vdW-DF2 predicts that atomic Cl adsorbed on bare Pd(111) (coverage 0.95 per nm²) has a shortest bond from adsorbate Cl to surface Pd of 2.54 Å.